First-principles data

DFT (PBEsol) gives CGe2Si5Sn2 (space group Imm2) a density of 4.275 g/cm³, a mean distance to the nearest neighbour of 2.318 Å, a lattice constant a of 3.856 Å, a lattice constant b of 3.866 Å, a lattice constant c of 27.89 Å and a mean distance from Ge to its 4 nearest neighbours of 2.405 Å.

DFT (PBEsol) predicts that Al3Co2Ir (space group P-3m1) has a density of 8.965 g/cm³, a mean distance to the nearest neighbour of 2.465 Å, a lattice constant a of 4.082 Å, a lattice constant c of 5.020 Å, a mean distance from Co to its 8 nearest neighbours of 2.495 Å and a mean distance from Ir to its 8 nearest neighbours of 2.521 Å.

PBE+D3(BJ) predicts that BiSSb3SeTe4 (space group Cm) has a density of 6.686 g/cm³, a mean distance to the nearest neighbour of 2.958 Å, a lattice constant a of 19.66 Å, a lattice constant b of 4.190 Å, a lattice constant c of 7.263 Å and a β of the conventional cell of 96.96 °.

DFT (PBEsol) gives ordered Mg3As1.5P0.5 (space group R-3m) a density of 2.915 g/cm³, a mean distance to the nearest neighbour of 2.615 Å, a lattice constant a of 8.592 Å, a lattice constant c of 10.73 Å, a mean distance from P to its 6 nearest neighbours of 2.598 Å and a mean distance from As to its 6 nearest neighbours of 2.666 Å.

DFT (PBEsol) predicts that As2Ga8N5P (space group Imm2) has a density of 5.638 g/cm³, a mean distance to the nearest neighbour of 2.063 Å, a lattice constant a of 6.880 Å, a lattice constant b of 6.992 Å, a lattice constant c of 9.902 Å and a mean distance from P to its 4 nearest neighbours of 2.274 Å.

DFT (PBE) gives O5Pt3SZn (space group Pm) a density of 9.973 g/cm³, a mean distance to the nearest neighbour of 2.043 Å, a lattice constant a of 6.187 Å, a lattice constant b of 3.307 Å, a lattice constant c of 6.620 Å and a β of the conventional cell of 110.4 °.

DFT (PBE) gives Ca6Ge2OS (space group Fm-3m) a density of 2.905 g/cm³, a mean distance to the nearest neighbour of 2.624 Å, a lattice constant a of 9.973 Å, a mean distance from O to its 6 nearest neighbours of 2.365 Å and a mean distance from S to its 6 nearest neighbours of 2.621 Å.

PBE+D3(BJ) gives HfZrBr3Cl5 (space group P1) a density of 3.870 g/cm³, a mean distance to the nearest neighbour of 2.433 Å, a lattice constant a of 6.294 Å, a lattice constant b of 6.486 Å, a lattice constant c of 7.612 Å and a mean distance from Cl to its nearest neighbour of 2.421 Å.

DFT (r2SCAN) predicts that AsBiFe2V2 (space group P-4m2) has a density of 9.004 g/cm³, a mean distance to the nearest neighbour of 2.442 Å, a mean distance from As to its 4 nearest neighbours of 2.403 Å and a mean distance from Bi to its 4 nearest neighbours of 2.521 Å.

DFT (PBE) gives Ga3Al2PSb4 (space group Cm) a density of 4.626 g/cm³, a mean distance to the nearest neighbour of 2.572 Å, a lattice constant a of 22.34 Å, a lattice constant b of 4.303 Å, a lattice constant c of 6.060 Å and a β of the conventional cell of 105.7 °.

DFT (PBE) predicts that GeLuO7ScSi (space group P1) has a density of 5.131 g/cm³, a mean distance to the nearest neighbour of 1.775 Å, a lattice constant a of 4.851 Å, a lattice constant b of 5.512 Å, a lattice constant c of 5.560 Å and a mean distance from Si to its 4 nearest neighbours of 1.652 Å.

DFT (LDA) gives AsBiK2S6Sn (space group P3) a density of 4.030 g/cm³, a mean distance to the nearest neighbour of 2.568 Å, a lattice constant a of 6.648 Å, a lattice constant c of 7.247 Å, a mean distance from As to its 3 nearest neighbours of 2.354 Å and a mean distance from Bi to its 3 nearest neighbours of 2.599 Å.

DFT (PBEsol) gives Br2Cs2GeI4Pb (space group I4/mmm) a density of 4.858 g/cm³, a mean distance to the nearest neighbour of 3.109 Å, a lattice constant a of 8.562 Å, a lattice constant c of 11.31 Å, a mean distance from I to its 2 nearest neighbours of 3.027 Å and a mean distance from Br to its 2 nearest neighbours of 2.828 Å.

DFT (PBE) gives ordered Sn0.125Si0.375Ge0.5 (space group Amm2) a density of 5.374 g/cm³, a mean distance to the nearest neighbour of 2.638 Å, a lattice constant a of 5.734 Å, a lattice constant b of 5.270 Å, a lattice constant c of 10.09 Å and a mean distance from Sn to its 6 nearest neighbours of 2.848 Å.

DFT (PBE) predicts that In2Al2P3As (space group Cmm2) has a density of 3.885 g/cm³, a mean distance to the nearest neighbour of 2.458 Å, a lattice constant a of 8.149 Å, a lattice constant b of 8.180 Å, a lattice constant c of 5.789 Å and a mean distance from Al to its 4 nearest neighbours of 2.428 Å.

DFT (r2SCAN) predicts that Pb6S2SeTe3 (space group Cm) has a density of 7.806 g/cm³, a mean distance to the nearest neighbour of 2.997 Å, a lattice constant a of 23.08 Å, a lattice constant b of 4.447 Å, a lattice constant c of 7.765 Å and a β of the conventional cell of 109.2 °.